DFT results

C vacancy with added 3 H near the interface of SiO2 on the polar faces of 4H-SiC, interface 1 (SiO2 on the silicon face, (0001), of 4H-SiC), 3.8 Å into the 4H-SiC; TASK (remark: one site in one model; shallow levels aren't counted); stable charge with the Fermi level at the VBM of 4H-SiC 1 e; stable charge with the Fermi level at the CBM of 4H-SiC -1 e